DFT results

Formula  Space group  Theory  Elastic shear modulus [GPa]  E [GPa]
IrB3  #194  r²SCAN  128  337
SrO2  C2/c  r2SCAN+rVV10  24  63
Sc5O2  #12  r2SCAN+rVV10  38  101
MgTi4Co5  P4/mmm  r2SCAN+rVV10  88  216
Al2Ga2Mn3  #12  r²SCAN  71  172
inverse spinel Al2NiO4  #74  r2SCAN+U  82  218
Mo3N2  #166  r2SCAN+rVV10  157  409
Mg3BeCr8F48  P-1  r2SCAN+U+rVV10  21  49
wolframite-type MnMoO4  P2/c  r2SCAN+U+rVV10  47  126
PdZr3C  #63  r²SCAN  69  179
columbite-type Nb2CdO6  -  r2SCAN+rVV10  57  151
PtHg8Ag16Ge7O32  #1  r²SCAN  14  38
Pt3Sc2Si2  #55  r²SCAN  98  249
Y2Pd5Zn5  Pmmm  r²SCAN  45  121
In2Pt2Sc  #59  r²SCAN  37  101
ullmannite-type PdSbS  P213  r²SCAN  37  98
Sc2Se2S  C2/m  r2SCAN+rVV10  40  98
Na3AsSe3  P213  r2SCAN+rVV10  13  32
MoY2O6  #15  r2SCAN+U  57  149
AgSbTe  C2/m  r²SCAN  13  34
Fe3Mg4CaP16O48  #2  r2SCAN+U  40  100
Ti7Al2O15  #12  r²SCAN  95  249
Sc2In4O9  P-3c1  r2SCAN+rVV10  73  193
Sc4YO  #63  r²SCAN  43  106
Sr2Rh2Si  C2/c  r²SCAN  24  62
AlRu6Co  #123  r²SCAN  116  304
Rh6Ti2B  #225  r²SCAN  121  313
Al3Hf4C6  #194  r²SCAN  178  419
Ruddlesden-Popper Cr2Sr3O7  #139  r²SCAN  88  224
KLi3Fe(C2O4)3  R-3c  r2SCAN+U  9  24
Cu3KS2  #12  r²SCAN  22  57
V2SrO5  #59  r2SCAN+U  46  113